First-principles data

At the DFT (r2SCAN) level, Sr6AlIr2O12 [C2/m] shows a mean Bader atomic volume of strontium of 16.2 Å^3, a mean Bader atomic volume of aluminum of 3.2 Å^3, a mean Bader atomic volume of iridium of 11.1 Å^3 and a mean Bader atomic volume of oxygen of 13.3 Å^3.
According to DFT (r2SCAN), ThCu5Sn [Pnma] has a mean Bader atomic volume of thorium of 21.5 Å^3, a mean Bader atomic volume of copper of 13.6 Å^3 and a mean Bader atomic volume of tin of 21.6 Å^3.
According to DFT (r2SCAN), Mn4Fe2Ga3 [P-3m1] has a mean Bader atomic volume of manganese of 12.5 Å^3, a mean Bader atomic volume of iron of 13.1 Å^3 and a mean Bader atomic volume of gallium of 15.4 Å^3.
According to DFT (r2SCAN), La2Cu3Ga5 [Ibam] has a mean Bader atomic volume of lanthanum of 22.1 Å^3, a mean Bader atomic volume of copper of 16.7 Å^3 and a mean Bader atomic volume of gallium of 18.5 Å^3.
According to r2SCAN+rVV10, Cu2MgI4 [P-42m] has a mean Bader atomic volume of copper of 16.8 Å^3, a mean Bader atomic volume of magnesium of 7.2 Å^3 and a mean Bader atomic volume of iodine of 45.3 Å^3.
At the r2SCAN+rVV10 level, Ta2PtSe4S2 [C2/m] shows a mean Bader atomic volume of platinum of 19.8 Å^3, a mean Bader atomic volume of tantalum of 12.6 Å^3, a mean Bader atomic volume of selenium of 25.7 Å^3 and a mean Bader atomic volume of sulfur of 22.9 Å^3.
According to DFT (r2SCAN), Ru9Zn7Sb8 [Fm-3m] has a mean Bader atomic volume of ruthenium of 17.4 Å^3, a mean Bader atomic volume of zinc of 12.6 Å^3 and a mean Bader atomic volume of antimony of 22.1 Å^3.
According to DFT (r2SCAN), TlV3S5 [C2/m] has a mean Bader atomic volume of thallium of 28.4 Å^3, a mean Bader atomic volume of vanadium of 9.6 Å^3 and a mean Bader atomic volume of sulfur of 23.1 Å^3.
According to DFT (r2SCAN), YPd4Au3O12 [Im-3] has a mean Bader atomic volume of yttrium of 12.4 Å^3, a mean Bader atomic volume of palladium of 11.7 Å^3, a mean Bader atomic volume of gold of 16.1 Å^3 and a mean Bader atomic volume of oxygen of 10.1 Å^3.
At the DFT (r2SCAN) level, KNa4Cu3F12 [Im-3] shows a mean Bader atomic volume of potassium of 19.5 Å^3, a mean Bader atomic volume of sodium of 7.6 Å^3, a mean Bader atomic volume of copper of 10.6 Å^3 and a mean Bader atomic volume of fluorine of 14.7 Å^3.
According to r2SCAN+rVV10, RbMg4Bi2Sb [P4/mmm] has a mean Bader atomic volume of rubidium of 31.8 Å^3, a mean Bader atomic volume of magnesium of 8.2 Å^3, a mean Bader atomic volume of bismuth of 64.6 Å^3 and a mean Bader atomic volume of antimony of 58.0 Å^3.
According to r2SCAN+rVV10, K2Tl2CdCl6 [C2/m] has a mean Bader atomic volume of potassium of 21.0 Å^3, a mean Bader atomic volume of thallium of 32.7 Å^3, a mean Bader atomic volume of cadmium of 16.1 Å^3 and a mean Bader atomic volume of chlorine of 33.2 Å^3.
According to DFT (r2SCAN), RbBe4(BO3)3 [Pnma] has a mean Bader atomic volume of rubidium of 26.5 Å^3, a mean Bader atomic volume of beryllium of 1.4 Å^3, a mean Bader atomic volume of boron of 1.6 Å^3 and a mean Bader atomic volume of oxygen of 15.6 Å^3.
At the DFT (r2SCAN) level, TlUVO6 [C2] shows a mean Bader atomic volume of thallium of 31.9 Å^3, a mean Bader atomic volume of uranium of 15.8 Å^3, a mean Bader atomic volume of vanadium of 7.5 Å^3 and a mean Bader atomic volume of oxygen of 17.8 Å^3.
According to DFT (r2SCAN), SrZn3Al [I4mm] has a mean Bader atomic volume of strontium of 19.4 Å^3, a mean Bader atomic volume of zinc of 21.7 Å^3 and a mean Bader atomic volume of aluminum of 18.3 Å^3.
At the DFT (r2SCAN) level, Nd2Co2Al [Immm] shows a mean Bader atomic volume of neodymium of 21.5 Å^3, a mean Bader atomic volume of cobalt of 21.1 Å^3 and a mean Bader atomic volume of aluminum of 17.4 Å^3.
According to r2SCAN+rVV10, C3H5NO [P21/c] has a mean Bader atomic volume of carbon of 10.1 Å^3, a mean Bader atomic volume of hydrogen of 5.1 Å^3, a mean Bader atomic volume of oxygen of 16.7 Å^3 and a mean Bader atomic volume of nitrogen of 17.6 Å^3.
According to r2SCAN+U, La3BiMn8O20 [Pm] has a mean Bader atomic volume of lanthanum of 17.3 Å^3, a mean Bader atomic volume of bismuth of 16.5 Å^3, a mean Bader atomic volume of manganese of 8.0 Å^3 and a mean Bader atomic volume of oxygen of 12.5 Å^3.
At the DFT (r2SCAN) level, Sr3Cu2Ge3 [Cmcm] shows a mean Bader atomic volume of strontium of 20.2 Å^3, a mean Bader atomic volume of copper of 21.1 Å^3 and a mean Bader atomic volume of germanium of 31.3 Å^3.
At the DFT (r2SCAN) level, Ag6Zn6Ga [P6/mmm] shows a mean Bader atomic volume of silver of 18.5 Å^3, a mean Bader atomic volume of zinc of 13.5 Å^3 and a mean Bader atomic volume of gallium of 18.9 Å^3.
According to r2SCAN+rVV10, Sr2Rh2Br [P63/mmc] has a mean Bader atomic volume of strontium of 20.4 Å^3, a mean Bader atomic volume of rhodium of 26.7 Å^3 and a mean Bader atomic volume of bromine of 41.9 Å^3.
At the DFT (r2SCAN) level, La2ReO5 [I4/m] shows a mean Bader atomic volume of lanthanum of 18.3 Å^3, a mean Bader atomic volume of rhenium of 13.4 Å^3 and a mean Bader atomic volume of oxygen of 14.1 Å^3.
At the r2SCAN+U level, MgCoO3 [Pnma] shows a mean Bader atomic volume of magnesium of 4.5 Å^3, a mean Bader atomic volume of cobalt of 6.7 Å^3 and a mean Bader atomic volume of oxygen of 10.9 Å^3.
At the r2SCAN+rVV10 level, C2H5FeN2O2S [P21/c] shows a mean Bader atomic volume of iron of 10.8 Å^3, a mean Bader atomic volume of carbon of 9.4 Å^3, a mean Bader atomic volume of oxygen of 16.3 Å^3, a mean Bader atomic volume of nitrogen of 12.5 Å^3, a mean Bader atomic volume of hydrogen of 6.5 Å^3 and a mean Bader atomic volume of sulfur of 25.0 Å^3.